Simulation summary

rev-vdW-DF2 gives the band of the symmetric Si-H stretch of SiH3 bonded to Ge (2 modes per cell) at the reacting site after the step Si2H6(g) → SiH3* + SiH3* (at the two atoms of one dimer (bare Ge and bare Ge)) on Si(001)-(2×1) slab with the remaining surface sites passivated by hydrogen (computational cell 2.4 nm² in area) (remark: not checked against measurements; the product may have lower forms) an integrated IR absorption intensity per cell, polarised along the surface normal of 45 km/mol.
HSE06-D3(BJ)//r2SCAN+rVV10 gives a full inhibitor layer of bis(dimethylamino)dimethylsilane (bound by SiMe2(NMe2)2 + H* → SiC4H12N* + C2H7N) on amorphous Ta₂O₅ surface with an OH density of 4.7 nm⁻² (1.27 nm² supercell, coverage of 3.1 molecules/nm²) (remark: r2SCAN+rVV10 missed its lab check on layers' densities and losses; one patch of a glass that a learned potential made; the slab has a lower form) a mean reaction energy, ΔE_rxn, per molecule of -1.36 eV and an energy change on re-adsorption of the most loosely bound inhibitor molecule of -0.98 eV.
LAK on r2SCAN geometries predicts that an O atom (bonded to 4 In; 2.76 Å from the defect) at an O vacancy holding two H (charge 0; as two H on metals; the missing O was bonded to 4 In; nearest metals In at 2.1 Å, In at 2.2 Å, In at 2.3 Å, In at 2.3 Å and In at 3.4 Å) in a-In–Ga–Zn–O with cation ratio In:Ga:Zn = 10:1:1 (remark: such values missed their lab check; a learned potential made the glass) has an electric quadrupole coupling constant C_Q of the O-17 nucleus of 1.70 MHz.
HISS gives O interstitial near the amorphous Al₂O₃/amorphous InGaZnO₄ interface (2.3 Å into the amorphous Al2O3 from interface 1, bonded to 1 Al + 1 In + 1 O at charge +1, bonded to 2 Al + 1 In at charge -2) (remark: one site in one model; includes a wider rearrangement of the stack; not converged with the cell's size; the same calculation in HSE06 missed its lab check) a (+1/0) charge transition level above the VBM of amorphous InGaZnO₄ of 1.52 eV and a (0/-2) charge transition level above the VBM of amorphous InGaZnO₄ of 2.03 eV.
HSE06 predicts that an interstitial chromium atom in hafnium(IV) oxide (Pca2₁) (remark: a lower state may be missing; less sure for a partly filled d or f shell; the host's gap may be too narrow; this method missed its lab check) has a (0/+1) thermodynamic transition level above the valence band edge of 4.80 eV and a (0/+1) thermodynamic transition level below the conduction band edge of 1.28 eV.
ωB97M-V//ωB97X-D3(BJ) gives the gas-phase conversion of Al(CH₃)₃ to Al(SiCl₃)(CH₃)₂ via silylation by SiHCl₃ with release of CH₄ (remark: not checked against measurements) an enthalpy of activation at 298 K (singlet pathway, from separated reactants) of 120.6 kJ/mol.
r2SCAN+rVV10 predicts that a single Mo adatom on Co(0001) with Si in a quarter of its top layer (remark: this method missed its lab check on metal adatoms; the added element's arrangement is assumed) has an adsorption energy relative to the free atom (negative = bound) of -2.741 eV.
r2SCAN-D4/SMD//B3LYP-D4 gives the aqueous reaction H2O + H10OSi5 (SMILES O[SiH]1[SiH2][SiH2][SiH2][SiH2]1) → SiH(OH)2(SiH2SiH2SiH2SiH3) (undissociated molecules at 1 mol/L in pure water, no explicit solvent) (remark: checked against only a few measurements) a reaction free energy at 25 °C of -83.0 kJ/mol.
HSE06 on r2SCAN geometries predicts that B-doped Ge (Fd-3m, 3.12 at.% substitutional B, 1.4×10²¹ cm⁻³) (periodic dopants in the neutral charge state, undoped r2SCAN lattice vectors, spin-orbit effects omitted, bottom of the conduction band taken at L) (remark: this method missed its lab check) has a ΔE_BM (pristine host, rigid-band model, equal hole density) of 0.883 eV, an optical mass m_opt of the pristine host in the rigid-band approximation (RBA) at equivalent hole doping of 0.318 m0 and an unscreened plasma frequency ħω_p (rigid-band model of the undoped host, same hole density) of 2.44 eV.
HSE06 predicts that fluorine substituting for oxygen in amorphous indium zinc oxide with In:Zn = 1:1 (O site with d(O–Zn) = 1.96 Å and d(O–In) = 2.02, 2.14 Å in the defect-free cell) (remark: a learned potential made the glass; not checked against measurements; one site in one model) has a (-1/+1) thermodynamic transition level below the conduction band edge of -0.97 eV.
LAK on r2SCAN geometries gives an O atom (bonded to 1 In, 1 Ga and 2 Zn; to 1 Ga and 2 Zn without the defect; 2.83 Å from the defect) at interstitial H (charge -1; as H on metal; nearest metals In at 1.8 Å, Zn at 2.0 Å, In at 2.2 Å, In at 2.7 Å and Zn at 2.8 Å) in amorphous form of InGaZnO₄ (remark: such values missed their lab check; a learned potential made the glass; usually not the lowest form at this charge) an electric quadrupole coupling constant C_Q of the O-17 nucleus of 3.22 MHz.
r2SCAN-D4/SMD//B3LYP-D4 predicts that aqueous Si–Cl bond cleavage in SiH₃-Cl by H2O with the assistance of HF (microsolvated by 3 extra waters, 1 mol/L etchant, associative route) (remark: this method missed its lab check; no saddle was found, so a constrained structure stands in for it) has a G_rel of the 1st TS (forming Si–O bond, 25 °C, zero at separated reactants) of 27.3 kJ/mol.
HSE06 on r2SCAN geometries gives an O atom (neighbours Ga at 1.87 Å (which has 4 O), Ga at 1.88 Å (3 O), Zn at 2.08 Å (4 O), Zn at 2.23 Å (5 O); 3.48 Å from the defect) at an O vacancy holding one H (charge 0; as H on metal; the missing O was bonded to 3 Ga; nearest metals Ga at 1.7 Å, Ga at 2.2 Å, Ga at 2.4 Å, Ga at 3.1 Å and Zn at 3.5 Å) in amorphous oxide of Ga and Zn in the atomic ratio 5:1 (remark: not checked against measurements; a learned potential made the glass; this form is never the stable one in HSE06) an isotropic component of the ¹⁷O hyperfine tensor of -101 MHz, a principal value of A(¹⁷O) with the smallest magnitude of -89.0 MHz, a ¹⁷O hyperfine tensor eigenvalue of second-largest magnitude of -89.0 MHz and a ¹⁷O hyperfine coupling A_zz (largest-magnitude principal value) of -123 MHz.
HSE06 predicts that an interstitial cobalt atom in beta-gallium sesquioxide (C2/m) (remark: a lower state may be missing; this method missed its lab check on levels) has a ZPL position for electron capture by a center of charge +3 of 3.04 eV, a Franck–Condon relaxation energy on electron trapping by the +3 charge state of 1.08 eV, an emission peak energy for radiative electron capture in charge state +3 of 1.96 eV and an emission FWHM at 300 K for electron capture in charge state +3 of 0.68 eV.
r2SCAN-D4//PBE0-D3(BJ) gives the gas-phase reaction Ru(EtCp)2 + HF → Ru(EtCp)F + EtCpH (remark: not checked against measurements; the saddle lies below the separated products; the barrier from the reactants' complex may be much higher) a ΔH‡ (298 K), one step, relative to separated reactants of 135.5 kJ/mol.
rev-vdW-DF2 gives the PF₃* → PF₂* + F* step on ruthenium/silicon-terminated CsCl-type RuSi(110) (remark: this method missed its lab check) an activation barrier relative to the adsorbed reactant of 1.15 eV and a transition-state energy relative to the gas-phase reactant of -0.40 eV.
PBEsol ΔSCF on r2SCAN+rVV10 geometries predicts that a Cl atom (in Cl5Si2; bonded to Si; one of 5 alike) of the adsorbed product of the step O-H* + Si2Cl6 → O-Si(SiCl3)Cl2* + HCl (SiCl3 = trichlorosilyl) on OH-terminated amorphous SiO₂ (4.1 OH nm⁻²) (surface coverage 0.69 nm⁻²) (remark: not checked against measurements; one small patch, and a learned potential made the glass; the surface is metastable, as it has a lower form; the product may have lower forms) has a Cl 2p3/2 XPS chemical shift referenced to the Cl atom bonded to Si in the free Si₂Cl₆ molecule of -0.65 eV.
PBEsol predicts that interstitial C at the (10 6̄ 4̄ 1)/(8 6̄ 2̄ 9̄) asymmetric grain boundary (70°) of hcp Ru (MLIP stability rank 59/94 (rank 1 most stable), solute coverage 0.99 atoms/nm²) (remark: not checked against measurements) has an E_seg relative to the most stable site in bulk Ru (negative if bound) of -0.05 eV.
r2SCAN+rVV10//rev-vdW-DF2 gives the reaction Ir(MeCp)(cod)* → Ir(cyclo[CCH2CH2CHCHCH2CH2CH])(MeCp)* + H* on Ir(111) (cod: 1,5-cyclooctadiene) (remark: this method puts whole depositions too far uphill) a reaction energy for separately adsorbed reactants and products of -3.00 eV.
harmonic transition-state theory on rev-vdW-DF2 predicts that the elementary step cyclo[C(CH)CCCHCH]* ⟶ CHC(C)CHCHC* on the Si-terminated (111) facet of NiSi₂ (remark: this method missed its lab check on barriers; the surface itself rearranges; the saddle has no imaginary mode on a rigid slab) has a log10 k_b(300 °C) in s⁻¹, backward reaction of 3.6.
PBEsol gives (Be, Hf)-codoped AlN in the rocksalt structure (4.17% and 4.17% of cation sites, respectively) (fully relaxed, single Al₄₄Be₂Hf₂N₄₈ SQS) (remark: the same calculation in r2SCAN+rVV10 missed its lab check) an energy difference from the wurtzite phase, E − E_wurtzite of 208.2 meV per formula unit.
PBEsol predicts that the band of the antisymmetric deformation of CH3 bonded to O (6 modes per cell) at the reacting site after the step O-H* + Hf(OMe)4 → O-Hf(OMe)3* + MeOH on α-Al₂O₃(0001) (hydroxylated, bridging OH: 15.3 nm⁻²) (computational cell 1.4 nm² in area) (remark: such values missed their lab check in r2SCAN+rVV10; the product may have lower forms) has a harmonic vibrational frequency (intensity-weighted average) of 1421 cm-1.
RPBE//r2SCAN+rVV10 gives the reaction O-HfCl3* + H2O → O-HfCl2(OH)* + HCl (co-reactant's ligand exchange; following O-H* + HfCl4 → O-HfCl3* + HCl; the grafted Hf is bonded to one O and two OH of the surface) on hydroxylated hexagonal La2O3(0001), with 10.0 OH per nm² (1.20 nm² cell) (remark: r2SCAN+rVV10 missed its lab check on barriers; a higher saddle may lie on the way; a lower path may exist; the barrier may be largely the molecule's release from another site) an activation energy from the adsorbed state of 1.36 eV, an apparent activation energy (TS relative to the separated reactants) of 0.97 eV and an E_a,rev (from an intermediate) of 0.77 eV.
HSE06 predicts that wurtzite GaN with Ca on 16.7% of the cation sites and Nb on 8.33% of the cation sites (stress-free, one quasi-random Ga36Ca8Nb4N48 cell) (remark: not checked against measurements) has a lattice parameter a of 3.309 Å and a c-axis lattice parameter of 5.286 Å.
r2SCAN-D4//ωB97X-D3(BJ) predicts that the gas-phase ion-pair formation e⁻ + SiH3Ph → SiH2Ph⁺ + H⁻ + e⁻ (remark: not checked against measurements) has a reaction threshold energy from thermochemistry at 0 K of 9.84 eV.
ωB97M-V//ωB97X-D3(BJ) gives gaseous GaH(NH2) (name: amidohydridogallium) a contribution of gallium 4p atomic orbitals to the molecular orbital holding the excess electron in the relaxed anion of 46 %, a contribution of gallium 4s atomic orbitals to the molecular orbital holding the excess electron in the relaxed anion of 30 %, a contribution of hydrogen 1s atomic orbitals to the molecular orbital holding the excess electron in the relaxed anion of 17 % and a root-mean-square (RMS) radius of the orbital occupied by the extra electron in the geometry-optimized anion of 2.0 Å.
ωB97M-V//ωB97X-D3(BJ) gives bond cleavage in gaseous CF₂ClBr⁻ yielding CF₂Cl⁻ and a neutral Br atom (remark: not checked against measurements) an E_diss at 0 K of 1.68 eV.
RPBE//rev-vdW-DF2 predicts that SiHCl* dissociation to SiCl* and H* on NiSi(010) with mixed Ni/Si termination (indexed with b < a < c) (remark: not checked against measurements) has a reaction energy for separately adsorbed reactants and products of -0.29 eV.
binary-encounter-Bethe (BEB) theory on Hartree-Fock orbitals with an ωB97M-V threshold gives gaseous BFI2 (name: fluorodiiodoborane) (remark: not checked against measurements) a total ionisation cross section σ_ion for 70 eV electrons of 12.1 Å², a total ionisation cross section σ_ion for 100 eV electrons of 11.3 Å², a total ionisation cross section σ_ion for 200 eV electrons of 8.54 Å², a total ionisation cross section σ_ion for 500 eV electrons of 4.86 Å² and a total ionisation cross section σ_ion for 1000 eV electrons of 2.92 Å².
r2SCAN+rVV10 on rescaled rev-vdW-DF2 geometries gives Al/Ni-terminated NiAl(110) with one Ni atom 2.1 Å below the surface replaced by Cu (remark: the same calculation in rev-vdW-DF2 missed its lab check on pure metals) a Cu_Ni defect formation energy (μ_Cu from solid Cu, μ_Ni from ferromagnetic bulk Ni) of 0.76 eV and an E_segr from a like site at 4.2 Å depth to this site (negative if exothermic) of -0.07 eV.
r2SCAN-D4//ωB97X-D3(BJ) gives the product complex of the gas-phase reaction RuCp2 + SiF(OSiH3)3 → RuCpF + Si(OSiH3)3(cyclo[CHCHCHCHCH]) (singlet; second reactant: a molecular model of a fluoride; surface modeled: silica) (remark: not checked against measurements) a H_rel (298 K, separated reactants as zero) of 188.8 kJ/mol.
r2SCAN+rVV10 predicts that the reaction HBr(g) → HBr(surface, split or whole) on initially bare rutile TiO2(110), after adsorbing 7.8 HBr per nm² (1.15 nm² cell) (remark: not checked against measurements; sensitive to the slab's thickness) has an average reaction energy from zero to this coverage of -0.80 eV and an avg. reaction energy, initial coverage 5.2 nm⁻², final coverage as stated of -0.42 eV.